{"compound": "NiPd4Ag3", "space_group": "Fmmm", "method": "r2SCAN", "remark": "doubtful: it includes the strain energy of another functional's geometry", "E_mix (ref. Pd5Ag3 and Ni5Ag3, both Fmmm) [meV atom⁻¹]": -5.137}